Calculated properties

Calculations on Ba2AgHg3Ga6 (P-6m2) with HSE12s yield a density of electronic states g(E) within roughly 0.4 eV on either side of the Fermi level of 0.322 states/eV per atom.